Q: What does r²SCAN+rVV10 give for polar orthorhombic (Pca21) Hf0.5Zr0.5O2 with Se on 3.12% of the anion sites (zero external stress, random alloy modelled by one Hf16Zr16O62Se2 SQS) (remark: not checked against measurements)?
A: The lattice constant a is 5.289 Å, the lattice constant b is 5.087 Å and the lattice constant c is 5.087 Å.

Task: estimate the CCSD(T)//PBE0-D3(BJ) result for the gas-phase reaction GaI3 + H2S → GaI2(SH) + HI (remark: not checked against measurements).
Answer: reaction enthalpy at 298 K 34.9 kJ/mol